| Compound | Symmetry | Case | Theory | Remark | Result |
|---|---|---|---|---|---|
| ScAuGa | P-6m2 | - | PBEsol | - | density of states within about 0.4 eV of the Fermi energy 0.500 states/eV per atom; VRH shear modulus G 54.59 GPa; Hill Young's modulus E_H 141.1 GPa; elastic stiffness coefficient c11 227.1 GPa; elastic stiffness coefficient c12 113.8 GPa; elastic stiffness coefficient c13 59.24 GPa |
| Ni2GaS4 | Fd-3m | - | LDA | - | density of states within about 0.4 eV of the Fermi energy 0.637 states/eV per atom |
| NiIn5 | I4/mcm | +1.5% biaxial strain in the (001) plane | rVV10 | - | density of states within about 0.4 eV of the Fermi energy 0.364 states/eV per atom |
| Rh3CoCu6Al2 | Cm | - | PBEsol | - | density of states within about 0.4 eV of the Fermi energy 0.637 states/eV per atom; near-E_F spin polarization -30.82 %; largest atomic spin magnetic moment 1.746 Bohr magnetons |
| AgAuCu4 | C2/m | -0.5% uniaxial strain along [010] | r2SCAN | - | density of states within about 0.4 eV of the Fermi energy 0.268 states/eV per atom; E_strained − E_unstrained 0.075 meV atom⁻¹; uniaxial stress (+ tensile, − compressive) -0.287 GPa |
| FeCo3Ni3 | P6_3/m | - | PBEsol | - | density of states within about 0.4 eV of the Fermi energy 0.806 states/eV per atom; near-E_F spin polarization -48.63 %; largest atomic spin magnetic moment 2.605 Bohr magnetons |
| Mn3GeSn2 | P6/mmm | no spin | r2SCAN | - | density of states within about 0.4 eV of the Fermi energy 1.556 states/eV per atom; energy difference ΔE with respect to the ferromagnetically initialised state 894.1 meV per Mn atom |
| WTi3O8 | Immm | +2.4% biaxial strain in the (001) plane, other dimensions held | PBEsol | doubtful: the average over energy may be far from the value at the Fermi level itself, and can even change the other way | density of states within about 0.4 eV of the Fermi energy 0.576 states/eV per atom |
| CuClI | P-1 | P-1 order with 54% unlike pairs | TM | - | density of states within about 0.4 eV of the Fermi energy 0.531 states/eV per atom |
| Ni5Si | Cmmm | spins ferromagnetic | PBEsol+SOC | - | density of states within about 0.4 eV of the Fermi energy 1.183 states/eV per atom; largest atomic spin magnetic moment 0.114 Bohr magnetons; maximum absolute site-resolved orbital moment m_orb 0.009 Bohr magnetons |
| Pt5SSe4Te5 | P3m1 | +1% biaxial strain in the (0001) plane, other dimensions held | TM | - | density of states within about 0.4 eV of the Fermi energy 0.371 states/eV per atom |
| Au3Ge | I4/mcm | at 9 GPa | WC | - | density of states within about 0.4 eV of the Fermi energy 0.358 states/eV per atom |
| W7Co6 | R-3m | -2.4% biaxial strain in the (10-10) plane | HSEsol | - | density of states within about 0.4 eV of the Fermi energy 0.474 states/eV per atom |
| W2Pb2S5Se3 | P3m1 | at 2 GPa | MGGAC | - | density of states within about 0.4 eV of the Fermi energy 0.365 states/eV per atom |
| Sc2Pd2Ge3 | Cmcm | on the lattice of Sc2Ni2Ge3 | PBEsol | - | density of states within about 0.4 eV of the Fermi energy 0.400 states/eV per atom |
| Fe3B | I-42m | - | LDA | - | density of states within about 0.4 eV of the Fermi energy 1.132 states/eV per atom; near-E_F spin polarization 5.59 %; largest atomic spin magnetic moment 1.585 Bohr magnetons |